Simulation summary

r²SCAN+U run on Ruddlesden–Popper Sr2FeO3F, (100) face, top layer Sr2FeO3F, then Sr2FeO3F finished: out-of-plane displacement of outer strontium atoms (positive away from the slab centre) = -0.19 angstrom, out-of-plane displacement of outer iron atoms (positive away from the slab centre) = -0.03 angstrom, out-of-plane displacement of outer fluorine atoms (positive away from the slab centre) = -0.46 angstrom
r²SCAN+rVV10 run on CaBiS2F [P4/nmm], (100) face, top layer CaBiS2F, then CaBiS2F finished: out-of-plane displacement of outer calcium atoms (positive away from the slab centre) = -0.45 angstrom, out-of-plane displacement of outer bismuth atoms (positive away from the slab centre) = 0.01 angstrom, out-of-plane displacement of outer fluorine atoms (positive away from the slab centre) = -0.08 angstrom
r²SCAN run on SrCaCu(PO4)2 [P-1], (001) face, top layer Sr, then 2 O finished: out-of-plane displacement of outer strontium atoms (positive away from the slab centre) = -0.35 angstrom
r²SCAN run on NiSb3 [Im-3], (100) surface, ending in half a plane of Sb over Sb and Ni finished: out-of-plane displacement of outer antimony atoms (positive away from the slab centre) = 0.02 angstrom